Boltzmann equation in PET-OMat, on a structure that the potential relaxed and DFT didn't gives Ca2VO4Cl (Pbcm) (temperature: 300) a relative coherence contribution to the lattice thermal conductivity at 300 K (BTE, machine-learned potential) of 41.16 %, a proportion of heat-carrying phonon scattering due to 4-phonon interactions at 300 K (Peierls-Boltzmann equation, machine-learning force field) of 14.3 %, a phonon MFP at 50% of cumulative κL at 300 K from the Boltzmann transport equation with an MLIP of 2.5 nm, a phonon thermal conductivity along a at 300 K from the BTE with MLIP force constants of 0.99 W/(m·K), a MLIP-based phonon thermal conductivity in the b direction at 300 K from Boltzmann transport theory of 1.71 W/(m·K) and a lattice thermal conductivity along [001] at 300 K obtained by solving the BTE with MLIP force constants of 1.38 W/(m·K).

r2SCAN meta-GGA gives the MgBeMn2Ga4Mo3O16(11-20) surface (P3m1) an ionization potential (IP) of 5.0 eV.